First-principles data

With HSE06 (partly with r²SCAN force constants) + T-matrix and Boltzmann transport, we obtain for a vanadium substitutional on C in 4H-silicon carbide in P63mc (4H polytype, C k site, charge state +3, off-site V resembling an interstitial-vacancy pair, free-carrier scattering neglected, directionally averaged) (remark: the same calculation in r2SCAN missed its lab check on dopants that give free carriers; the defect's scattering is probably a little low; from a small supercell, whose images affect the defect strongly) a threshold defect concentration (lowering the lattice thermal conductivity at 300 K by 10%) of 1.6e+18 cm⁻³ and a threshold defect concentration (lowering the lattice thermal conductivity at 300 K by 50%) of 2.9e+19 cm⁻³.